Task: estimate the DFT (PBEsol) result for the band of the In-Cl stretch of Cl bonded to In (one mode per cell) at the reacting site after the step MoO2Cl2 → MoO2Cl* + Cl* on InP(110) (bare) (A_cell = 1.5 nm²) (remark: the product may have lower forms).
Answer: vibrational frequency in the harmonic approximation 319 cm⁻¹